* W₂P₃ (P6̄m2): PBEsol calculated bandgap 0.0 eV
* HfTiMo2N4 (P2/m): PBEsol calculated bandgap 0.0 eV
* ordered In₀.₅Al₁.₅NP (P3m1): HSE06 calculated bandgap 0.0 eV
* NaBeAs (P6̄m2): HSE06 calculated bandgap 1.0 eV
* Nb₂CSe₂ (R3̄m): r2SCAN+D3(BJ)+SOC calculated bandgap 0.0 eV
* BaPt₂Li₄ (I4/mmm): HSE03 calculated bandgap 0.0 eV
* HP1-SiS₂ (P2₁/c), at 8 GPa: r2SCAN50 calculated bandgap 5.6 eV
* Sr₆ZrO₈ (Fm3̄m), +4.5% uniaxial strain along [111]: vdW-DF3-opt2 calculated bandgap 3.5 eV
* LiLuTe2 (P3m1): DD-r2SCANH calculated bandgap 2.2 eV
* CaGeTe₂ (R3̄m): HSE06 calculated bandgap 2.1 eV
* BeCd₃S₄ (P4̄3m), -0.5% biaxial strain in the (001) plane: M08-HX calculated bandgap 4.9 eV
* CaLaNiCu (Amm2), -3% uniaxial strain along [001]: HSEsol calculated bandgap 0.0 eV